At the HSE06 level, the Zn_Al-Y_Al complex in AlN (charge 0, spin 1/2, about Cs symmetry, nucleus: N with 4 Al at 1.85 to 1.91 Å, 2.85 Å from the atom with the most spin, mean of 2 alike) shows a principal ¹⁴N hyperfine value (smallest in size) of -0.65 MHz, a principal ¹⁴N hyperfine value (middle in size) of -0.65 MHz, a principal ¹⁴N hyperfine value (largest in size) of 3.71 MHz and a core-polarization part of the isotropic ¹⁴N hyperfine coupling of -1.30 MHz. According to HSE06, the V_N-Mn_Ga complex in GaN (charge -1, spin 2, about C1 symmetry, nucleus: N with 4 Ga at 1.92 to 1.97 Å, 3.59 Å from the atom with the most spin, mean of 2 alike) (remark: may be spin-contaminated) has a principal ¹⁴N hyperfine value (smallest in size) of -5.13 MHz, a principal ¹⁴N hyperfine value (middle in size) of -5.24 MHz, a principal ¹⁴N hyperfine value (largest in size) of -6.33 MHz and a core-polarization part of the isotropic ¹⁴N hyperfine coupling of 0.36 MHz. At the HSE06 level, B on N's site next to N on B's site in h-BN in P63/mmc (at the measured lattice, charge +1, spin 1/2, about Cs symmetry, nucleus: N with 1 N at 1.34 Å and 2 B at 1.38 to 1.55 Å, part of the defect, 1.34 Å from the atom with the most spin) shows a principal ¹⁴N hyperfine value (smallest in size) of -6.38 MHz, a principal ¹⁴N hyperfine value (middle in size) of -6.53 MHz, a principal ¹⁴N hyperfine value (largest in size) of 46.7 MHz and a core-polarization part of the isotropic ¹⁴N hyperfine coupling of -17.1 MHz. At the HSE06 level, N on O's site next to Zn on Al's site in α-Al2O3 in R-3c (charge 0, spin 1, about C1 symmetry, nucleus: N with 3 Al at 1.90 to 2.23 Å and 1 Zn at 2.28 Å, part of the defect and with the most spin) shows a principal ¹⁴N hyperfine value (smallest in size) of -24.4 MHz, a principal ¹⁴N hyperfine value (middle in size) of 31.9 MHz, a principal ¹⁴N hyperfine value (largest in size) of 38.1 MHz and a core-polarization part of the isotropic ¹⁴N hyperfine coupling of -39.1 MHz. At the HSE06 level, the V_N-Hf_Si complex in beta-N₄Si₃ (charge 0, spin 1/2, on the N site with 3 Si at a mean 1.73 Å, about Cs symmetry, nucleus: N with 2 Si at 1.71 Å and 1 Hf at 2.07 Å, 2.07 Å from the atom with the most spin) shows a principal ¹⁴N hyperfine value (smallest in size) of -1.44 MHz, a principal ¹⁴N hyperfine value (middle in size) of -1.63 MHz, a principal ¹⁴N hyperfine value (largest in size) of 5.72 MHz and a core-polarization part of the isotropic ¹⁴N hyperfine coupling of -2.21 MHz.